Computed values

- GaMe3 adsorbed on bare zinc-blende ZnS(110), coverage 0.82 per nm², intact: r2SCAN+rVV10 shortest Ga(adsorbate)-S(surface) bond length 2.61 Å, largest change in Ga–C bond distance upon adsorption 0.036 Å